Calculated properties

ordered Mg0.8Hg0.2S(11-20) slab (R3m) by DFT (r2SCAN) -> surface energy 0.57 J/m^2
In2Y3Zn(10-10) slab (P-3m1) by DFT (r2SCAN) -> surface energy 1.11 J/m^2
orthorhombic CaHfO3 (Pnma), (100) surface by DFT (r2SCAN) -> surface energy 1.50 J/m^2
ZnBe2Te3 (Cc), (010) surface by DFT (r2SCAN) -> surface energy 0.38 J/m^2
AsGaNi2(100) slab (P21/c), spin-paired calculation by DFT (r2SCAN) -> surface energy 1.30 J/m^2
AsIrK(001) slab (P4/nmm) by r²SCAN+rVV10 -> surface energy 0.20 J/m^2
As2Ca4S(211) slab (I-42d) by DFT (r2SCAN) -> surface energy 0.79 J/m^2
LiIn3As2S2 (P-4m2), (001) surface by r²SCAN+rVV10 (remark: may be polar) -> surface energy 0.99 J/m^2